LiAsSe₂ in Cc, #9 by PBEsol -> minimum pair distance r_min around Li sites 2.688 Å
In₂GaAl₃As₆ in Cm, #8, +2% biaxial strain parallel to (010) by PBE -> maximum first-shell bond length around gallium 2.559 Å, strain perpendicular to the (010) plane -1.073 %